When a ZrO<sub>2</sub>(001) thin-film capacitor (monoclinic P21/c phase, Rh(110) electrodes, short-circuited) (8 cation planes thick, clamped to the polar phase's lattice, twofold axis a along the polar phase's long axis, fcc Rh strained to fit the film, abrupt single-domain model, at the wider of its two interfaces) is calculated with r²SCAN+rVV10 (remark: not checked against measurements), the areal density of contacts between oxygen in the film and rhodium in the electrode is 8.8 per nm², the minimum d(O–Rh) across the interface (film O, electrode Rh) is 1.97 angstrom, the average O(film)–Rh(electrode) contact distance is 2.12 angstrom, the areal density of contacts between zirconium in the film and rhodium in the electrode is 21.3 per nm², the minimum d(Zr–Rh) across the interface (film Zr, electrode Rh) is 2.79 angstrom and the average Zr(film)–Rh(electrode) contact distance is 3.27 angstrom.